Simulation summary

Compound; Case; Method; Remark; Charge on the rhodium centre in the product by Hirshfeld partitioning [e]
gas-phase oxidative addition Rh(acac)(cod) + HCl → RhH(acac)(cod)Cl; acac: acetylacetonate, cod: 1,5-cyclooctadiene; ωB97X-D3(BJ); a species has a lower, rearranged form; 0.45
the gas-phase oxidative addition Rh(CH2CHCH2)(CO) + SiH2Cl2 → RhH(CH2CHCH2)(SiHCl2)(CO); -; ωB97X-D3(BJ); the bond is only partly broken in the product; 0.20
gas-phase oxidative addition Rh(C2H4)Cp + SiH4 → RhH(C2H4)(SiH3)Cp; -; ωB97X-D3(BJ); -; 0.29
gas-phase activation of SiH4 by Rh(Me-amd)(CO) to give the oxidative addition product RhH(Me-amd)(SiH3)(CO); Me-amd: N,N'-dimethylacetamidinate; ωB97X-D3(BJ); the bond is only partly broken in the product; 0.25
the gas-phase oxidative addition RhCp(CO) + SiH4 → RhH(SiH3)Cp(CO); -; ωB97X-D3(BJ); -; 0.24
gas-phase activation of HCl by Rh(Me-amd)(CO)2 to give the oxidative addition product RhH(Me-amd)Cl(CO)2; Me-amd: N,N'-dimethylacetamidinate; ωB97X-D3(BJ); "a species has a lower, rearranged form; the path may end in a higher isomer of the product"; 0.38
oxidative addition RhCl(CO)(g) + CH3CH2I(g) → Rh(C2H5)ClI(CO)(g); -; ωB97X-D3(BJ); -; 0.36
oxidative addition RhCl(CO)(g) + SiH4(g) → RhH(SiH3)Cl(CO)(g); -; ωB97X-D3(BJ); -; 0.28
oxidative addition Rh(CH2CHCH2)(CO)2(g) + H2O(g) → RhH(CH2CHCH2)(OH)(CO)2(g); -; ωB97X-D3(BJ); a species has a lower, rearranged form; 0.36
NH3 oxidative addition at the (acac)Rh fragment to form (acac)RhH(NH2) in the gas phase; acac: acetylacetonate; ωB97X-D3(BJ); -; 0.40
the gas-phase oxidative addition Rh(CH2CHCH2)(CO)2 + HCl → RhH(CH2CHCH2)Cl(CO)2; -; ωB97X-D3(BJ); the path may end in a higher isomer of the product; 0.33
gas-phase oxidative addition Rh(EtCp) + Si2H6 → Rh(EtCp)(SiH3)2; -; ωB97X-D3(BJ); a species has a lower, rearranged form; 0.23
the gas-phase oxidative addition Rh(C2H4)(acac) + H2O → RhH(C2H4)(acac)(OH); acac: acetylacetonate; ωB97X-D3(BJ); a species has a lower, rearranged form; 0.47
vapor-phase oxidative addition reaction between Rh(acac)(CO) and HCl yielding RhH(acac)Cl(CO); acac: acetylacetonate; ωB97X-D3(BJ); -; 0.42
the gas-phase oxidative addition Rh(acac)(cod) + HI → RhH(acac)(cod)I; acac: acetylacetonate, cod: 1,5-cyclooctadiene; ωB97X-D3(BJ); -; 0.41
oxidative addition RhCl(PF3)2(g) + HI(g) → RhHClI(PF3)2(g); -; ωB97X-D3(BJ); -; 0.20